DFT results

| Crystal | Space group | System | Method | Remark | Substitution energy [eV] |
|---|---|---|---|---|---|
| ZrTiN$_2$ | P2/m, No. 10 | B on the N site (B$_{\mathrm{N}}$) (next to 2 Ti and 4 Zr), 1 in 16 | DFT (r2SCAN) | doubtful: it includes the strain energy of another functional's geometry | 2.5 |
| Sc$_5$GaN$_6$ | P4/mmm, No. 123 | Ca on the Sc site (Ca$_{\mathrm{Sc}}$) (site 2 of 3), 1 in 20 | PW91 | doubtful: it includes the strain energy of another functional's geometry | 3.3 |
| CdMg$_3$O$_4$ | P$\bar{4}$m2, No. 115 | Ga on the Mg site (Ga$_{\mathrm{Mg}}$) (site 2 of 2), 1 in 12 | DFT (LDA) | doubtful: it includes the strain energy of another functional's geometry | 1.6 |
| alpha-NaAlO2 | R-3m | Ge substituting for Al, 1 in 16 | DFT (PBE) | doubtful: it includes the strain energy of another functional's geometry | 5.8 |
| 3C-SiC | F$\bar{4}$3m, No. 216 | In on the Si site (In$_{\mathrm{Si}}$), 1 in 27 | DFT (PBEsol) | doubtful: it includes the strain energy of another functional's geometry | 4.5 |
| VCoSi | F-43m | Ge substituting for Si, 1 in 8 | PET-OMat-S (machine-learned potential) | - | 0.5 |
| NbRu$_2$Al | Fm$\bar{3}$m, No. 225 | Ti on the Nb site (Ti$_{\mathrm{Nb}}$), 1 in 8 | DFT (r2SCAN) | - | -0.6 |
| hexagonal ReB$_2$ | P6$_3$/mmc, No. 194 | C on the B site (C$_{\mathrm{B}}$), 1 in 16 | LAK | doubtful: it includes the strain energy of another functional's geometry | 1.6 |
| TiTaAl$_6$ | Cmmm, No. 65 | Mo on the Ta site (Mo$_{\mathrm{Ta}}$), 1 in 4 | DFT (r2SCAN) | - | 0.0 |
| Cd$_8$Se$_5$Te$_3$ | Cm, No. 8 | Br on the Se site (Br$_{\mathrm{Se}}$) (site 1 of 5), 1 in 10 | BLYP | doubtful: it includes the strain energy of another functional's geometry | 0.4 |
| GeSb$_2$Se$_2$Te$_2$ | R3m, No. 160 | Al on the Ge site (Al$_{\mathrm{Ge}}$), 1 in 4 | r²SCAN+rVV10 | doubtful: it includes the strain energy of another functional's geometry | -0.4 |
| Zr$_2$TiGeO$_8$ | Pmmm, No. 47 | N on the O site (N$_{\mathrm{O}}$) (next to 2 Ge and 1 Zr), 1 in 24 | DFT (LDA) | doubtful: it includes the strain energy of another functional's geometry | 4.5 |
| Si$_3$C$_2$Ge | P2$_1$, No. 4 | As on the Ge site (As$_{\mathrm{Ge}}$), 1 in 4 | PET-OMat-S (machine-learned potential) | - | 0.2 |
| Ga$_4$As$_3$P | P$\bar{4}$3m, No. 215 | Ge on the Ga site (Ge$_{\mathrm{Ga}}$), 1 in 16 | DFT (PBE) | doubtful | 1.3 |
| alpha-quartz SiO$_2$ | - | B on the Si site (B$_{\mathrm{Si}}$), 1 in 9 | MACE-MPA-0 (machine-learned potential) | - | 3.7 |
| InSb$_3$Se$_2$Te$_4$ | P1, No. 1 | S on the Se site (S$_{\mathrm{Se}}$) (next to 1 In and 2 Sb), 1 in 6 | DFT (LDA) | doubtful: it includes the strain energy of another functional's geometry | -0.1 |
| AlIn$_3$As$_4$ | P$\bar{4}$3m, No. 215 | Cd on the Al site (Cd$_{\mathrm{Al}}$), 1 in 4 | MACE-MPA-0 (machine-learned potential) | - | 0.5 |
| TiN | - | H on the N site (H$_{\mathrm{N}}$), 1 in 16 | DFT (PBEsol) | - | 2.4 |
| Al$_5$PAs$_4$ | R3m, No. 160 | Ge on the P site (Ge$_{\mathrm{P}}$), 1 in 4 | LAK | doubtful: it includes the strain energy of another functional's geometry | 2.6 |
| Pb$_2$SSe | R$\bar{3}$m, No. 166 | I on the Se site (I$_{\mathrm{Se}}$), 1 in 7 | optB88-vdW | doubtful | -0.2 |
| LaYAl$_2$O$_6$ | Imm2, No. 44 | Sc on the La site (Sc$_{\mathrm{La}}$), 1 in 4 | DFT (PBEsol) | - | 1.1 |
| TiSnS$_4$ | P$\bar{3}$m1, No. 164 | N on the S site (N$_{\mathrm{S}}$) (next to 3 Ti), under -0.8% of biaxial strain in the (0001) plane, 1 in 16 | PBE+D3(BJ) | - | 1.6 |
| WMoS2Te2 | P-6m2 | P substituting for Te, 1 in 8 | SevenNet-l3i5 (machine-learned potential) | doubtful: it includes the strain energy of another functional's geometry | -0.5 |
| CsCl-type MgY | - | La on the Y site (La$_{\mathrm{Y}}$), 1 in 16 | SevenNet-l3i5 (machine-learned potential) | - | 0.0 |